Calculated properties

Formula & Symmetry & System & Theory & Minimum Cl-Ta distance [angstrom] & Shortest distance from Cl to any Ta site of the undistorted host lattice [angstrom] & Chlorine hopping distance [angstrom] \\
\hline
elemental tantalum & Im$\bar{3}$m & Cl diffusing interstitially, highest-energy TS for 3D migration, Cl neighbors: 8 Ta & r²SCAN & 2.29 & 1.85 & 1.65 \\